## C10H22N4O10 [C2, no. 5]
r2SCAN+rVV10 results
N 2p orbital occupancy per atom: 4.3
DOS-weighted average of E − E_VBM over occupied N 2p states: -6.86 eV

## GaIn3IrSr [Pmma, no. 51]
r2SCAN results
Ga 4s orbital occupancy per atom: 1.2
occupied Ga 4s band centre relative to EF: -6.09 eV
Ga 4p orbital occupancy per atom: 2.2
occupied Ga 4p band centre relative to EF: -3.14 eV

## CsH3Zn [P21/c, no. 14]
r2SCAN results
Cs 5p orbital occupancy per atom: 6.0
DOS-weighted average of E − E_VBM over occupied Cs 5p states: -7.38 eV
Zn 3d orbital occupancy per atom: 10
DOS-weighted average of E − E_VBM over occupied Zn 3d states: -5.08 eV
H 1s orbital occupancy per atom: 1.6
DOS-weighted average of E − E_VBM over occupied H 1s states: -1.58 eV

## AlNi12Sn3 [P4/mmm, no. 123]
r2SCAN results
Sn 5p orbital occupancy per atom: 2.9
occupied Sn 5p band centre relative to EF: -4.55 eV

## InMnTe3Y [Cmcm, no. 63]
r2SCAN+rVV10 results
Y 4d orbital occupancy per atom: 1.9
Mn 3d orbital occupancy per atom: 5.4
DOS-weighted average of E − E_VBM over occupied Mn 3d states: -3.36 eV
In 5s orbital occupancy per atom: 1.9
DOS-weighted average of E − E_VBM over occupied In 5s states: -3.43 eV
In 5p orbital occupancy per atom: 1.1

## As3IrO9 [P-1, no. 2]
r2SCAN results
Ir 5d orbital occupancy per atom: 7.0
DOS-weighted average of E − E_VBM over occupied Ir 5d states: -2.21 eV
As 4s orbital occupancy per atom: 0.6
DOS-weighted average of E − E_VBM over occupied As 4s states: -11.27 eV
As 4p orbital occupancy per atom: 1.2
DOS-weighted average of E − E_VBM over occupied As 4p states: -7.28 eV

## Au4Bi3Pd2 [C2/m, no. 12]
r2SCAN results
Pd 4d orbital occupancy per atom: 9.4
occupied Pd 4d band centre relative to EF: -2.69 eV
Au 5d orbital occupancy per atom: 9.7
occupied Au 5d band centre relative to EF: -4.63 eV
Bi 6s orbital occupancy per atom: 1.9
occupied Bi 6s band centre relative to EF: -11.12 eV

## MgNa2S6Sn2 [C2/m, no. 12]
r2SCAN results
Sn 5s orbital occupancy per atom: 1.1
DOS-weighted average of E − E_VBM over occupied Sn 5s states: -7.43 eV
Sn 5p orbital occupancy per atom: 2.0
S 3p orbital occupancy per atom: 4.9
DOS-weighted average of E − E_VBM over occupied S 3p states: -1.63 eV

## Al2Fe4La3 [C2/m, no. 12]
r2SCAN results
La 5d orbital occupancy per atom: 2.3
occupied La 5d band centre relative to EF: -1.76 eV
La 4f orbital occupancy per atom: 0.2
occupied La 4f band centre relative to EF: -1.26 eV
Fe 3d orbital occupancy per atom: 6.7
occupied Fe 3d band centre relative to EF: -2.40 eV

## jarosite-type Fe3H6O14RbSe2
r2SCAN+U results
Se 4p orbital occupancy per atom: 1.4
DOS-weighted average of E − E_VBM over occupied Se 4p states: -6.26 eV
O 2p orbital occupancy per atom: 5.0
DOS-weighted average of E − E_VBM over occupied O 2p states: -3.30 eV

## NiO6PdU [P42nm, no. 102]
r2SCAN+U results
Ni 3d orbital occupancy per atom: 8.1
DOS-weighted average of E − E_VBM over occupied Ni 3d states: -2.62 eV
Pd 4d orbital occupancy per atom: 7.8
DOS-weighted average of E − E_VBM over occupied Pd 4d states: -3.68 eV
U 6d orbital occupancy per atom: 1.6
DOS-weighted average of E − E_VBM over occupied U 6d states: -3.93 eV

## Cl2HPa [P63/mmc, no. 194]
r2SCAN+rVV10 results
Pa 6d orbital occupancy per atom: 1.9
occupied Pa 6d band centre relative to EF: -5.68 eV
Pa 5f orbital occupancy per atom: 2.0
occupied Pa 5f band centre relative to EF: -1.14 eV
H 1s orbital occupancy per atom: 1.0
occupied H 1s band centre relative to EF: -5.61 eV

## IrNi2Zn3Zr3 [P-62m, no. 189]
r2SCAN results
Zn 3d orbital occupancy per atom: 9.9
occupied Zn 3d band centre relative to EF: -7.29 eV

## F6Hg2OZn2 [Fd-3m, no. 227]
r2SCAN results
Hg 5d orbital occupancy per atom: 9.9
DOS-weighted average of E − E_VBM over occupied Hg 5d states: -4.22 eV
Zn 3d orbital occupancy per atom: 10
DOS-weighted average of E − E_VBM over occupied Zn 3d states: -2.98 eV
O 2p orbital occupancy per atom: 5.1
DOS-weighted average of E − E_VBM over occupied O 2p states: -2.14 eV

## Na2LaAcSe4 [P2/m]
r2SCAN+rVV10 results
La 5d orbital occupancy per atom: 1.7
La 4f orbital occupancy per atom: 0.2
DOS-weighted average of E − E_VBM over occupied La 4f states: -0.69 eV
Ac 6d orbital occupancy per atom: 1.8
Ac 5f orbital occupancy per atom: 0.5
DOS-weighted average of E − E_VBM over occupied Ac 5f states: -1.89 eV

## GaSSc3 [Pnma, no. 62]
r2SCAN results
Sc 3d orbital occupancy per atom: 1.9
occupied Sc 3d band centre relative to EF: -1.98 eV
Ga 4s orbital occupancy per atom: 1.3
occupied Ga 4s band centre relative to EF: -6.28 eV
Ga 4p orbital occupancy per atom: 2.8
occupied Ga 4p band centre relative to EF: -1.77 eV

## CePt2Si2 [P4/nmm, no. 129]
r2SCAN results
Si 3p orbital occupancy per atom: 2.8
occupied Si 3p band centre relative to EF: -4.01 eV

## Br2Rh2SeTe [Cm, no. 8]
r2SCAN+rVV10 results
Se 4p orbital occupancy per atom: 4.2
DOS-weighted average of E − E_VBM over occupied Se 4p states: -3.43 eV
Br 4p orbital occupancy per atom: 5.3
DOS-weighted average of E − E_VBM over occupied Br 4p states: -3.69 eV

## C14H11ErN2O11 [P-1]
r2SCAN+rVV10 results
N 2p orbital occupancy per atom: 3.5
DOS-weighted average of E − E_VBM over occupied N 2p states: -3.73 eV
H 1s orbital occupancy per atom: 0.5
DOS-weighted average of E − E_VBM over occupied H 1s states: -6.13 eV
Er 5d orbital occupancy per atom: 1.2
DOS-weighted average of E − E_VBM over occupied Er 5d states: -3.27 eV

## F22Nb2RaXe5 [Fmmm, no. 69]
r2SCAN results
Nb 4d orbital occupancy per atom: 2.2
DOS-weighted average of E − E_VBM over occupied Nb 4d states: -4.16 eV
Xe 5p orbital occupancy per atom: 4.6
DOS-weighted average of E − E_VBM over occupied Xe 5p states: -2.26 eV
F 2p orbital occupancy per atom: 5.5
DOS-weighted average of E − E_VBM over occupied F 2p states: -2.54 eV

## ordered In0.5Al0.5Sb [P-4m2, no. 115]
r2SCAN+rVV10 results
Sb 5p orbital occupancy per atom: 3.6
DOS-weighted average of E − E_VBM over occupied Sb 5p states: -2.61 eV

## BiLa3Ni3 [P63/m, no. 176]
r2SCAN results
La 5d orbital occupancy per atom: 2.2
occupied La 5d band centre relative to EF: -1.88 eV
La 4f orbital occupancy per atom: 0.2
occupied La 4f band centre relative to EF: -1.47 eV
Ni 3d orbital occupancy per atom: 8.8
occupied Ni 3d band centre relative to EF: -1.87 eV

## Rh5SiTi2 [Pbam, no. 55]
r2SCAN results
Ti 3d orbital occupancy per atom: 2.7
occupied Ti 3d band centre relative to EF: -2.92 eV
Rh 4d orbital occupancy per atom: 8.3
occupied Rh 4d band centre relative to EF: -3.09 eV
Si 3p orbital occupancy per atom: 2.8
occupied Si 3p band centre relative to EF: -4.54 eV

## C17H18BrO2P [P-1]
r2SCAN+rVV10 results
C 2p orbital occupancy per atom: 2.9
DOS-weighted average of E − E_VBM over occupied C 2p states: -4.12 eV
H 1s orbital occupancy per atom: 0.7
DOS-weighted average of E − E_VBM over occupied H 1s states: -5.11 eV
P 3p orbital occupancy per atom: 1.9
DOS-weighted average of E − E_VBM over occupied P 3p states: -5.39 eV

## Ge6Mn4Sc [I-42m, no. 121]
r2SCAN results
Ge 4p orbital occupancy per atom: 2.8
occupied Ge 4p band centre relative to EF: -3.43 eV

## C6H8CdI2N4 [C2/c, no. 15]
r2SCAN+rVV10 results
Cd 4d orbital occupancy per atom: 10
DOS-weighted average of E − E_VBM over occupied Cd 4d states: -7.46 eV
C 2p orbital occupancy per atom: 2.9
DOS-weighted average of E − E_VBM over occupied C 2p states: -5.07 eV
N 2p orbital occupancy per atom: 3.4
DOS-weighted average of E − E_VBM over occupied N 2p states: -5.65 eV

## CsCdScSe3 [P21/m]
r2SCAN+rVV10 results
Cs 5p orbital occupancy per atom: 6.0
DOS-weighted average of E − E_VBM over occupied Cs 5p states: -8.16 eV
Cd 4d orbital occupancy per atom: 10
DOS-weighted average of E − E_VBM over occupied Cd 4d states: -8.32 eV
Sc 3d orbital occupancy per atom: 1.6
Se 4p orbital occupancy per atom: 5.0

## Cu8NiZn3 [Pm, no. 6]
r2SCAN results
Ni 3d orbital occupancy per atom: 9.0
occupied Ni 3d band centre relative to EF: -1.64 eV
Cu 3d orbital occupancy per atom: 9.8
occupied Cu 3d band centre relative to EF: -3.16 eV
Zn 3d orbital occupancy per atom: 10
occupied Zn 3d band centre relative to EF: -7.80 eV

## IrSiZr [P-62m, no. 189]
r2SCAN results
Zr 4d orbital occupancy per atom: 3.1
occupied Zr 4d band centre relative to EF: -2.94 eV
Ir 5d orbital occupancy per atom: 8.0
occupied Ir 5d band centre relative to EF: -3.60 eV
Si 3p orbital occupancy per atom: 3.0
occupied Si 3p band centre relative to EF: -4.05 eV

## Au3La2 [I4/mmm, no. 139]
r2SCAN results
La 5d orbital occupancy per atom: 2.3
occupied La 5d band centre relative to EF: -2.72 eV
La 4f orbital occupancy per atom: 0.2
occupied La 4f band centre relative to EF: -2.61 eV
Au 5d orbital occupancy per atom: 9.6
occupied Au 5d band centre relative to EF: -4.76 eV

## CeAsO4 [P21/c]
r2SCAN+U results
Ce 5d orbital occupancy per atom: 1.0
DOS-weighted average of E − E_VBM over occupied Ce 5d states: -5.21 eV
Ce 4f orbital occupancy per atom: 1.2
DOS-weighted average of E − E_VBM over occupied Ce 4f states: -0.26 eV
As 4s orbital occupancy per atom: 0.5
DOS-weighted average of E − E_VBM over occupied As 4s states: -10.26 eV

## CGaSc2 [C2/c, no. 15]
r2SCAN results
Sc 3d orbital occupancy per atom: 1.7
Ga 4s orbital occupancy per atom: 1.3
occupied Ga 4s band centre relative to EF: -5.31 eV
Ga 4p orbital occupancy per atom: 2.3
occupied Ga 4p band centre relative to EF: -1.54 eV
C 2p orbital occupancy per atom: 3.5